DFT results

nitrogen trichloride in P63 by optB86b-vdW => density 2.16 g/cc, energy relative to the most stable decomposition products 499 meV/atom [observed: NCl3 (Pnma): density 2.05 g/cm³ (single crystal, measured density)]
Ca2TiGeN4 in I-4 by r²SCAN => average volume per atom 13.9 Å3/atom
ordered CuI0.5Br0.5 in I-42d by DD-r2SCANH with spin-orbit coupling => energy by which the lowest direct gap exceeds the band gap with the DD-r2SCANH functional 0.00 eV
NaMg2PdPt2 in P4/mmm, compare: mixture by LDA against the same mixture => LDA energy relative to the mixture of competing phases 65 meV/atom